DFT-r2SCAN gives Ag$_{2}$Cr$_{3}$NbS$_{8}$ [P222$_{1}$, No. 17] a mean atoms-in-molecules (AIM) charge on Ag of 0.49 e, a mean atoms-in-molecules (AIM) charge on Cr of 1.41 e, a mean atoms-in-molecules (AIM) charge on Nb of 2.09 e and a mean atoms-in-molecules (AIM) charge on S of -0.91 e.
DFT-r2SCAN predicts that Zr$_{3}$Rh$_{2}$AuZn$_{3}$ [P-62m, No. 189] has a mean atoms-in-molecules (AIM) charge on Zr of 1.62 e, a mean atoms-in-molecules (AIM) charge on Rh of -1.65 e, a mean atoms-in-molecules (AIM) charge on Au of -1.27 e and a mean atoms-in-molecules (AIM) charge on Zn of -0.09 e.
DFT-r2SCAN predicts that K3La(PO4)2 [P21/m] has a mean atoms-in-molecules (AIM) charge on K of 0.87 e, a mean atoms-in-molecules (AIM) charge on La of 2.28 e, a mean atoms-in-molecules (AIM) charge on P of 3.85 e and a mean atoms-in-molecules (AIM) charge on O of -1.57 e.
r²SCAN+rVV10 gives Rb$_{2}$CaZnAs$_{2}$ [Ibam, No. 72] a mean atoms-in-molecules (AIM) charge on Rb of 0.72 e, a mean atoms-in-molecules (AIM) charge on Ca of 1.34 e, a mean atoms-in-molecules (AIM) charge on Zn of 0.45 e and a mean atoms-in-molecules (AIM) charge on As of -1.62 e.
DFT-r2SCAN predicts that FeNi$_{2}$Pt$_{3}$ [Cmmm, No. 65] has a mean atoms-in-molecules (AIM) charge on Fe of 0.92 e, a mean atoms-in-molecules (AIM) charge on Ni of 0.36 e and a mean atoms-in-molecules (AIM) charge on Pt of -0.55 e.
r²SCAN+rVV10 gives Cs$_{8}$AuI$_{4}$Cl$_{3}$ [R-3m, No. 166] a mean atoms-in-molecules (AIM) charge on Cs of 0.82 e, a mean atoms-in-molecules (AIM) charge on Au of -0.78 e, a mean atoms-in-molecules (AIM) charge on I of -0.81 e and a mean atoms-in-molecules (AIM) charge on Cl of -0.86 e.
DFT-r2SCAN predicts that SrAl$_{2}$Sn$_{2}$ [I4/mmm, No. 139] has a mean atoms-in-molecules (AIM) charge on Sr of 1.43 e, a mean atoms-in-molecules (AIM) charge on Al of 0.99 e and a mean atoms-in-molecules (AIM) charge on Sn of -1.70 e.
r²SCAN+rVV10 gives Ca$_{2}$CoSi [Fmm2, No. 42] a mean atoms-in-molecules (AIM) charge on Ca of 1.03 e, a mean atoms-in-molecules (AIM) charge on Co of -1.28 e and a mean atoms-in-molecules (AIM) charge on Si of -0.78 e.
DFT-r2SCAN predicts that Ag$_{5}$ZnSb [P4/mmm, No. 123] has a mean atoms-in-molecules (AIM) charge on Ag of -0.07 e, a mean atoms-in-molecules (AIM) charge on Zn of 0.32 e and a mean atoms-in-molecules (AIM) charge on Sb of 0.05 e.
DFT-r2SCAN gives Y$_{2}$CuGa [P4/mmm, No. 123] a mean atoms-in-molecules (AIM) charge on Y of 1.51 e, a mean atoms-in-molecules (AIM) charge on Cu of -1.48 e and a mean atoms-in-molecules (AIM) charge on Ga of -1.54 e.
DFT-r2SCAN gives Li$_{3}$AsSe$_{4}$ [Pmn2$_{1}$, No. 31] a mean atoms-in-molecules (AIM) charge on Li of 0.88 e, a mean atoms-in-molecules (AIM) charge on As of 0.72 e and a mean atoms-in-molecules (AIM) charge on Se of -0.84 e.
DFT-r2SCAN predicts that Hf$_{2}$PN [P6$_{3}$/mmc, No. 194] has a mean atoms-in-molecules (AIM) charge on Hf of 1.83 e, a mean atoms-in-molecules (AIM) charge on P of -1.67 e and a mean atoms-in-molecules (AIM) charge on N of -1.99 e.